Compound  Space group  Functional  Result
Hf2 Sc1  C2/c  DFT-r2SCAN  NN Hf–Hf separation 3.11 Å; shortest Sc–Hf bond length 3.14 Å
Pt1 Rh1 W2  P4/mmm  DFT-r2SCAN  shortest Rh–Pt bond length 2.72 Å; NN W–W separation 2.72 Å